Calculated properties

bare a-Al$_2$O$_3$, one impact of a neutral 35 eV Ar atom, incidence angle 0° from the normal, aimed 0.1 Å from the highest Al, line passing an Al (0.5 Å below the top) at 0.10 Å and an O (at the top) at 1.69 Å, 0 K
functional: r2SCAN+rVV10 on r2SCAN geometries
remark: not checked against measurements; one trajectory, not a mean; a learned potential made the glass
lasting energy change (of the relaxed slab and whatever left it, at rest, over the untouched slab and the free projectile): 0.28 eV

bare a-InGaZnO$_4$, one impact of a neutral 35 eV Ar atom, impacting along the normal, with in-plane distances of 0.86 Å from O (2.0 Å below the surface top) and 1.02 Å from Zn (2.0 Å below the surface top), at 0 K
functional: r2SCAN
remark: not checked against measurements; one trajectory, not a mean; a learned potential made the glass
lasting energy change (of the relaxed slab and whatever left it, at rest, over the untouched slab and the free projectile): 2.82 eV